{"formula": "polar orthorhombic (Pca21) Hf0.5Zr0.5O2 with Sc on 3.12% of the cation sites and P on 3.12% of the cation sites", "case": "stress-free, one quasi-random Hf15Zr15ScPO64 cell, uniform polarization reversal through the tetragonal structure", "xc": "r2SCAN+rVV10", "remark": "the tetragonal structure is distorted", "mean travel of the anions relative to the cations [Å]": 0.515, "effective charge of an anion over its travel [e]": -1.95}
{"formula": "amorphous In-Ga-O with In:Ga = 2:1", "case": "In atom (bonded to 5 O; 2.92 Å from the defect) at an O vacancy holding one H (charge +1; as H on metal; the missing O was bonded to 1 In and 2 Ga; nearest metals Ga at 1.9 Å, Ga at 2.5 Å, In at 2.6 Å, In at 2.9 Å and Ga at 3.6 Å)", "xc": "r²SCAN", "remark": "such values missed their lab check, which had only other elements; a learned potential made the glass; the sign means little, as η is near 1", "quadrupole coupling C_Q of ¹¹⁵In [MHz]": 234, "field-gradient asymmetry η": 0.97}
{"formula": "β-ZrF4(-111)", "case": "ligand transfer F* + Al(CH3)3 → CH3* + AlF(CH3)2, which hands CH3 to a top Zr atom (originally bonded to 6 F), 1.80 nm² cell", "xc": "r2SCAN+rVV10", "length of the new C-Zr bond in the product [Å]": 2.18}
{"formula": "wet-chemical oxidation of the Ge-Si bond in SiGe (GeH(SiH3)2-SiH3 cluster) by F⁻-containing aqueous H2O2", "case": "stepwise oxidation mechanism, with 3 additional explicit waters, etchant as a preformed complex at 1 M", "xc": "ωB97M-V/C-PCM//B3LYP-D4", "remark": "this method missed its lab check", "Gibbs energy of the reactant complex relative to the separated reactants (25 °C) [kJ/mol]": 36.4, "Gibbs energy of the first transition state relative to the separated reactants (Si-F forms, 25 °C) [kJ/mol]": 50.2, "Gibbs energy of the intermediate relative to the separated reactants (with the bond whole, 25 °C) [kJ/mol]": 35.5, "Gibbs energy of the second transition state relative to the separated reactants (Ge-O forms, Si-O forms, Ge-Si breaks, O-O breaks and H transfer, 25 °C) [kJ/mol]": 95.8, "Gibbs energy of the product complex relative to the separated reactants (25 °C) [kJ/mol]": -382.3}
{"formula": "SF6/monolayer WS2, freestanding", "case": "coverage 0.72 × 10¹⁴ cm⁻², molecular state", "xc": "r2SCAN+rVV10", "net Bader charge on the adsorbate [e]": -0.02, "vacuum level shift on adsorption [eV]": -0.03}
{"formula": "amorphous In-Ga oxide (In:Ga = 1:1)", "case": "O vacancy (charge +1; the missing O was bonded to 1 In and 2 Ga; nearest metals Ga at 1.6 Å, In at 2.1 Å, Ga at 2.8 Å, In at 3.4 Å and Ga at 3.5 Å)", "xc": "LAK on r2SCAN geometries", "remark": "not checked against measurements; a learned potential made the glass", "standard deviation of the whole ESR pattern from In, Ga and H hyperfine splittings [mT]": 98.5, "standard deviation of the whole ESR pattern from In, Ga and H hyperfine splittings (without the nucleus that adds most) [mT]": 60.2, "participation ratio of the spin (as a share of a cell of about 180 atoms)": 0.045}
{"formula": "aqueous SiH2(GeH3)-OH + H3PO4 reaction (Si–O cleavage, SiGe cluster model)", "case": "microsolvated by 3 additional H2O, c(etchant) = 1 mol/L, direct path without an adduct", "xc": "PBE0-D3(BJ)/SMD//B3LYP-D4", "remark": "this method missed its lab check", "Gibbs energy barrier at 25 °C (largest rise from the reactants or any minimum reached first) [kJ/mol]": 63.4, "log10 of the Eyring rate per bond in s⁻¹ (25 °C, 1 mol/L of etchant)": 1.7}
{"formula": "gas-phase dissociation LaH(NMe2)2⁻ → La(NMe2)2⁻ + H", "xc": "ωB97M-V//ωB97X-D3(BJ)", "remark": "not checked against measurements", "dissociation energy at 0 K [eV]": 2.70}
{"formula": "Si3N4 on the polar faces of Al0.25Ga0.75N", "case": "Ga dangling bond (backed by three N) (charge -1; 0.5 Å into the Al0.25Ga0.75N from the interface at the metal face (0001) of Al0.25Ga0.75N; nearest its centre are Ga at 0.0 Å, N at 2.0 Å and N at 2.0 Å) in a stack", "xc": "PBEsol on HSE06 geometries", "remark": "atoms' shifts narrowly missed their lab check; one small model of the interface; the defect has rebonded away from its first site", "initial-state N 1s binding-energy shift caused by the defect (one atom 3.1 Å from the defect's centre) [eV]": -0.50, "initial-state Ga 2p binding-energy shift caused by the defect (one atom 3.2 Å from the defect's centre) [eV]": -0.30, "initial-state Al 2p binding-energy shift caused by the defect (one atom 3.2 Å from the defect's centre, the lower in value of 2 sorts there) [eV]": -0.29, "initial-state Al 2p binding-energy shift caused by the defect (one atom 3.2 Å from the defect's centre, the higher in value of 2 sorts there) [eV]": -0.18, "initial-state Al 2p binding-energy shift caused by the defect (mean over 2 atoms 3.3 Å from the defect's centre) [eV]": -0.27, "initial-state Ga 2p binding-energy shift caused by the defect (one atom 3.3 Å from the defect's centre) [eV]": -0.25}
{"formula": "amorphous InGaZnO_x (In/Ga/Zn molar ratio 2/1/1)", "case": "O atom (bonded to 2 In, 1 Ga and 1 Zn; 2.78 Å from the defect) at an O vacancy (charge +2; the missing O was bonded to 1 In and 2 Ga; nearest metals Ga at 1.7 Å, Ga at 2.2 Å, In at 2.3 Å, Zn at 3.1 Å and In at 3.3 Å)", "xc": "LAK on r2SCAN geometries", "remark": "such values missed their lab check; a learned potential made the glass; includes a lasting rearrangement of the glass", "quadrupole coupling C_Q of ¹⁷O [MHz]": 2.10}
{"formula": "4H-SiC", "sg": "P63mc", "case": "S on C's site next to interstitial C, 4H polytype, charge +1, spin 1/2, on the hexagonal site of C, about C1 symmetry, nucleus: C with 4 Si at 1.86 to 1.89 Å, 2.69 Å from the atom with the most spin", "xc": "r2SCAN on HSE06 geometries", "net spin on the atom (in its Voronoi cell) [electrons]": 0.029}
{"formula": "bare monoclinic ZrO2(001)", "case": "ordered monolayer of C6H6O (R-OH → RO* + H*, R = phenyl, H* on a surface anion)", "xc": "r2SCAN+rVV10 on rev-vdW-DF2 geometries", "remark": "this kind of calculation missed its lab check", "packing density with the lowest energy per molecule (out of 2.48 and 3.73) [molecules/nm²]": 2.48}
{"formula": "the aqueous equilibrium [MoO2(C6H5O2)2] + C6H6O2 ⇌ [MoO(C6H4O2)(C6H5O2)2] + H2O", "case": "ligand, in any protonation state: catecholate", "xc": "LC-ωPBE-D3(BJ)/SMD//B3LYP-D4 with no outer waters", "remark": "not checked against measurements, and ωB97M-V/SMD's mean absolute error on binding constants is 9.3 log units", "log10 of the equilibrium constant at 25 °C": -3.7}
{"formula": "gaseous Ru(CH2CHCH2)2(SiH3)2", "xc": "ωB97X-D3(BJ)", "dipole moment [D]": 3.54}
{"formula": "GaAlAs2 in the P-4m2 structure with 3.12% substitution of Al by C (3.4×10²⁰ cm⁻³)", "case": "neutral dopants arranged periodically in an ordered alloy, fixed undoped r2SCAN cell, without spin-orbit interaction", "xc": "TASK on r2SCAN geometries", "remark": "not checked against measurements", "share of the conduction band edge on C [%]": 1.5, "spin splitting of the conduction band edge (minority minus majority) [eV]": 0.023}
{"formula": "diamond (C)", "case": "point defect Mg_i, charge state -2", "xc": "r²SCAN", "on-site force constant of Mg (softest direction) [eV/Å²]": 23.9, "on-site force constant of Mg (intermediate direction) [eV/Å²]": 31.5, "on-site force constant of Mg (stiffest direction) [eV/Å²]": 44.3}
{"formula": "N2H4(ads) → 2 NH2(ads) on Ru(0001) with 11.8 preadsorbed F atoms per nm²", "case": "supercell area of 1.02 nm²", "xc": "r2SCAN+rVV10//rev-vdW-DF2", "remark": "the same calculation in rev-vdW-DF2 missed its lab check on clean surfaces' barriers; any barrier to entering the layer is left out", "energy of the transition state relative to the gas-phase reactant [eV]": -1.51}
{"formula": "CuAu-I ordered In0.5Ga0.5As", "case": "point defect Re_Ga, atomically ordered alloy, global-minimum geometry for each charge state q", "xc": "HSE", "remark": "not checked against measurements", "lowest principal value of the elastic dipole (positive if it expands the crystal) (charge 0) [eV]": -0.9, "middle principal value of the elastic dipole (positive if it expands the crystal) (charge 0) [eV]": -0.9, "highest principal value of the elastic dipole (positive if it expands the crystal) (charge 0) [eV]": -0.8}
{"formula": "amorphous In-Zn-O with In:Zn = 2:1", "case": "O atom (bonded to 2 In and 2 Zn; 3.16 Å from the defect) at an O vacancy holding one H (charge +1; as H on metal; the missing O was bonded to 3 In and 1 Zn; nearest metals Zn at 2.0 Å, In at 2.1 Å, In at 2.2 Å, In at 2.8 Å and In at 3.5 Å)", "xc": "r²SCAN", "remark": "such values missed their lab check; a learned potential made the glass; the sign means little, as η is near 1", "quadrupole coupling C_Q of ¹⁷O [MHz]": -1.66, "field-gradient asymmetry η": 0.96}
{"formula": "gaseous CH2FCH=CH2", "case": "name: 3-fluoropropene", "xc": "binary-encounter-Bethe (BEB) theory on G0W0 levels//ωB97X-D3(BJ)", "remark": "not checked against measurements", "total electron-impact ionization cross section at 12 eV [Å²]": 0.212, "total electron-impact ionization cross section at 15 eV [Å²]": 0.809, "total electron-impact ionization cross section at 20 eV [Å²]": 2.40, "total electron-impact ionization cross section at 30 eV [Å²]": 5.20, "total electron-impact ionization cross section at 50 eV [Å²]": 7.78, "total electron-impact ionization cross section at 70 eV [Å²]": 8.54}
{"formula": "hydroxylated α-Al2O3(0001), with 15.3 bridging OH per nm²", "case": "C atom (in a molecule with no bond to the surface; bonded to 2 H, N and C; one of 4 alike) of intact adsorbed Hf(NEtMe)4, coverage 0.73 per nm²", "xc": "r2SCAN on r2SCAN+rVV10 geometries", "Bader charge of C (ground state) [e]": 0.35, "Bader charge of C (with the core hole, counting its charge) [e]": -0.74, "adsorbate's gain of Bader electrons with the core hole (which overstates the charge transfer)": 0.07, "range of the initial-state C 1s shifts over the like atoms (highest less lowest) [eV]": 0.13}
{"formula": "Ga7AlAs8", "sg": "F-43m", "case": "Au on Al's site, an ordered alloy", "xc": "HSE", "remark": "may be too deep", "emission width at 300 K (hole capture at charge -2) [eV]": 0.19}
{"formula": "amorphous InGaZnO_x (In/Ga/Zn molar ratio 3/1/1)", "case": "In atom (bonded to 6 O; 3.75 Å from the defect) at interstitial H (charge -1; as H on metal; nearest metals Zn at 1.9 Å, In at 1.9 Å, In at 2.1 Å, In at 3.1 Å and In at 3.2 Å)", "xc": "r²SCAN", "remark": "not checked against measurements; a learned potential made the glass; usually not the lowest form at this charge; includes a lasting rearrangement of the glass; without the cell's charged background, about 0.2 eV higher per unit of positive charge; with the core hole its sign may differ", "initial-state In 1s binding-energy shift (relative to its element's mean in the defect-free film) [eV]": -0.33, "initial-state In 1s binding-energy shift (relative to the same atom without the defect) [eV]": -0.02}
{"formula": "clean Ta(110)", "case": "O atom (in CH2O; bonded to C, and to 2 Ta of the surface) of the adsorbed product of the step OMe* → H2C=O* + H* (earlier: OMe is adsorbed alone), surface coverage 0.81 nm⁻²", "xc": "RPBE ΔSCF on r2SCAN+rVV10 geometries", "remark": "not checked against measurements; the product may have lower forms", "core-level O 1s binding-energy shift (relative to O bonded to H and C in gaseous MeOH, after adding the adsorbate-free surface's work function) [eV]": -2.91}
{"formula": "Fe on Hf's site in free-standing monolayer 1T-HfSe2", "xc": "rev-vdW-DF2", "remark": "depends on the cell's size; not checked against measurements", "formation energy when neutral (from bcc Fe and hcp Hf) [eV]": 4.49}
{"formula": "Ge(100)-(2×1), with one Cl on each dimer atom, after replacing 4.7 Cl per nm² by F", "case": "1.28 nm² cell", "xc": "r2SCAN+rVV10", "mean Bader charge (added F bonded to 1 Ge) [e]": -0.69, "mean F-Ge bond length (added F bonded to 1 Ge) [Å]": 1.735}
{"formula": "the gas-phase protolysis TiF4 + CH3CH2OH → Ti(CH3CH2O)F3 + HF", "xc": "r2SCAN-D4//ωB97X-D3(BJ)", "remark": "the same calculation in ωB97M-V missed its lab check on transition metals' reaction enthalpies", "reaction enthalpy at 298 K [kJ/mol]": 21.0}
{"formula": "m-HfO2", "case": "Si_Hf–Ti_Hf pair, charge -1, spin 1/2, about C1 symmetry, nucleus: Si with 4 O at 1.65 to 1.73 Å and 1 Ti at 2.83 Å, part of the defect, 2.83 Å from the atom with the most spin", "xc": "HSE", "remark": "the isotropic part lacks core polarization", "isotropic ²⁹Si hyperfine coupling a [MHz]": -6.61, "axial ²⁹Si hyperfine coupling b (A∥ = a + 2b) [MHz]": -0.62}
{"formula": "AlN", "case": "Be_Al–Zr_Al pair, charge 0, atom: Zr with 5 N at 2.01 to 2.75 Å, part of the defect", "xc": "HSE06 ΔSCF on r2SCAN geometries", "remark": "such values missed their lab check, which had only other elements", "core-level Zr 3d binding-energy shift (relative to Zr on Al's site at charge +1) [eV]": -0.62}
{"formula": "OZn", "case": "point defect Te_O, charge +1, spin 1/2, about C1 symmetry, nucleus: O with 4 Zn at 1.94 to 2.00 Å, 3.37 Å from the atom with the most spin", "xc": "HSE", "principal ¹⁷O hyperfine value (smallest in size) [MHz]": -9.08, "principal ¹⁷O hyperfine value (middle in size) [MHz]": -9.18, "principal ¹⁷O hyperfine value (largest in size) [MHz]": -37.6, "core-polarization part of the isotropic ¹⁷O hyperfine coupling [MHz]": 8.10}
{"formula": "dissociation SiCl4* → SiCl3* + Cl* on the mixed Ru/Si-terminated RuSi(110) surface (CsCl structure) precovered with 2.1 tmm per nm²", "case": "0.97 nm² cell, tmm: trimethylenemethane", "xc": "r2SCAN+rVV10//rev-vdW-DF2", "remark": "the same calculation in rev-vdW-DF2 missed its lab check on clean surfaces' barriers; DFT didn't follow the whole path; the clean surface's value is doubtful", "energy of the transition state less that on the clean surface, both relative to the gas [eV]": 0.09}
{"formula": "AlBr2I adsorbed on Al-terminated D023-ZrAl3(110)", "xc": "detailed balance with unit sticking on RPBE//rev-vdW-DF2", "remark": "the same calculation in rev-vdW-DF2 missed its lab check on binding energies", "log10 of the desorption rate constant in s⁻¹ (200 °C)": 2.0, "log10 of the desorption rate constant in s⁻¹ (300 °C)": 4.6, "log10 of the desorption rate constant in s⁻¹ (400 °C)": 6.4}